crystal	symmetry	theory	result	measured
Sn₂SbO₆	P4₂/mnm, no. 136	DFT (r2SCAN)	density 6.67 g/cm³; energy above competing phases 108 meV/atom; cohesive energy 4.54 eV/atom; states at Fermi level 0.23 per eV per atom	-
Ti₃C₂Se	P3̄m1, no. 164	DFT (r2SCAN)	density 5.49 g/cm³; cohesive energy 6.38 eV/atom; states at Fermi level 0.356 per eV per atom	-
tungsten(VI) oxide	P2₁/c, no. 14	DFT (r2SCAN)	density 7.13 g/cm³; energy above competing phases -47 meV/atom; cohesive energy 6.43 eV/atom	WO3 (triclinic, P-1): density = 7.16 g/cm³, cohesive energy = 6.3084 eV per atom (0 K)
LiIn₃AlGeSb₃	Pmn2₁, no. 31	DFT (r2SCAN)	density 5.23 g/cm³; energy above competing phases 36 meV/atom; cohesive energy 2.90 eV/atom	-
Pd₄Au₆Po₄Te₇	C2/m, no. 12	r²SCAN+rVV10	density 10.94 g/cm³; cohesive energy 3.33 eV/atom; states at Fermi level 0.50 per eV per atom	-
Sc₄HO₂	P4̄2m, no. 111	r²SCAN+rVV10	density 3.16 g/cm³; energy above competing phases 202 meV/atom; cohesive energy 5.39 eV/atom; states at Fermi level 0.62 per eV per atom	-
Na₈SrCaFe₆(PO₄)₈	P1̄, no. 2	r²SCAN+U	density 3.55 g/cm³; energy above competing phases 24 meV/atom	-
CsPt9CuSiAs2	Amm2	DFT (r2SCAN)	density 13.80 g/cm³; energy above competing phases 18 meV/atom; cohesive energy 5.14 eV/atom; states at Fermi level 0.46 per eV per atom	-
CdIr₂Te₄	Fd3̄m, no. 227	DFT (r2SCAN)	density 8.90 g/cm³; energy above competing phases 30 meV/atom; cohesive energy 3.84 eV/atom	-
SrNi2F6	P-31m	r²SCAN+U	density 4.24 g/cm³; energy above competing phases 14 meV/atom	-
alpha′-gallium sesquisulfide	Cc, no. 9	DFT (r2SCAN)	density 3.56 g/cm³; energy above competing phases -32 meV/atom; cohesive energy 3.72 eV/atom	density = 3.74 g/cm³ (α, monoclinic), cohesive energy = 3.92 eV per atom (heats of formation)
MgZn₃Te₄	I4̄2m, no. 121	r²SCAN+rVV10	density 5.15 g/cm³; energy above competing phases 13 meV/atom; cohesive energy 2.74 eV/atom	-